At the rVV10 level, MgTe in R-3m (-2% uniaxial strain along [11-20]) shows a frequency of the lowest Γ-point optical mode (negative values denote imaginary frequencies) of 58.58 cm-1. According to HSE, Rh₃V in R3̄m has a calculated energy gap of 0.0 eV. At the mBJ level, GaHg₂AuTe₄ in I4̄2m (remark: doubtful: the gap is so narrow that the bands may be crossed or inverted) shows a calculated direct band gap of 0.017 eV. At the GGA-PBEsol level, Ag₄OSe in P4mm shows an elastic stiffness coefficient c11 of 86.92 GPa, an elastic stiffness coefficient c12 of 30.82 GPa, an elastic stiffness coefficient c13 of 19.89 GPa, an elastic stiffness coefficient c33 of 28.45 GPa and an elastic stiffness coefficient c44 of -0.23 GPa. At the r²SCAN level, BiAgBaS₃ in P2₁/m (remark: doubtful) shows a mh* (harmonic average over directions) of 1.542 m_e. At the GGA-PBEsol level, V₂Mo in Fd3̄m shows a Poisson's ratio (Voigt–Reuss–Hill average) of 0.343, an aggregate compressional wave velocity VP of 6.546 km s⁻¹, an isotropic aggregate VS of 3.197 km s⁻¹ and a Debye characteristic temperature from elastic data of 445.0 K. At the PBEsol+DMFT level, Pt₈Co in I4/mmm shows a highest long-lived on-site d-electron moment in the paramagnetic (PM) phase of 1.803 μ_B and a largest instantaneous d-shell magnetic moment of 2.008 μ_B. According to TPSS, L21 GaCo₂Hf has a near-Fermi-level density of states (DOS, window half-width ≈ 0.2 eV) of 0.349 states/eV per atom, an average electron speed at the Fermi level of 3.815 10⁵ m/s, a spin polarization near the Fermi level of 92.54 % and a largest atomic spin magnetic moment of 0.605 μ_B. At the PET-OMat-S+D3(BJ) (machine-learned potential) level, TiHf₂SiO₈ in I4̄m2 shows an average lattice thermal conductivity at 300 K of 4.813 W/(m K), a κph(300 K) perpendicular to the c axis of 4.522 W/(m K), a κph ∥ c at 300 K of 5.396 W/(m K) and an isotopically pure lattice thermal conductivity κ_pure at 300 K, averaged over x, y and z of 4.826 W/(m K). According to r²SCAN, In₂ScYN₄ in I4/mmm (at p = 4 GPa) has an average volume per atom of 13 Å³/atom. According to GGA-PBEsol, InSc₂F₇ in Cmmm has a mean electronic dielectric constant ε∞ of 3.009 and an isotropically averaged refractive index n(λ → ∞) of 1.735. At the r²SCAN level, Au₃Pt in P4/mmm shows a formation enthalpy of 0.0 eV atom⁻¹. At the LDA+SOC level, SnInSb in F4̄3m (constrained to the AgSnSb lattice) shows a near-Fermi-level density of states (DOS, window half-width ≈ 0.2 eV) of 0.580 states/eV per atom and an average electron speed at the Fermi level of 10.19 10⁵ m/s. At the BEEF-vdW level, MgGa2S2Te2 in C2 shows an average volume per atom of 28 Å³/atom. At the HSE12s level, InSc₂Zn in Pmmm shows an average volume per atom of 21 Å³/atom. At the r²SCAN+SOC level, CaZnGa2Al in I-4m2 (-1.5% biaxial strain in the (001) plane) shows an average volume per atom of 19 Å³/atom. At the GGA-PBEsol level, AlCu in P6/mmm (+2.4% uniaxial strain along [1-100]) shows a near-Fermi-level density of states (DOS, window half-width ≈ 0.2 eV) of 0.303 states/eV per atom and a uniaxial stress (+ tensile, − compressive) of 3.080 GPa. According to optPBE-vdW, Rh₂Y₂Mg in Immm (at p = 3 GPa) has an average volume per atom of 20 Å³/atom. According to HSE, CaNiZnSi2 in I-4m2 has a calculated energy gap of 0.0 eV. According to GGA-PBEsol, TiTlLiF₆ in P312 (remark: doubtful) has a conduction-band effective mass of 8.95 m_e. At the r²SCAN level, Nb₂Ba₂O₇ in C2/m shows a conduction-band effective mass of 0.58 m_e. At the HSE level, Hf₂LaNaO₆ in R3 (remark: without LO-TO splitting) shows a maximum zone-center phonon frequency (no LO-TO splitting) of 816 cm-1. At the GGA-PBEsol level, Na2AcYTeS3 in Pm shows a static εr of 14. According to r²SCAN, ZrCuAg in P4/nmm has a resistivity ρ at 300 K of 29 uOhm cm.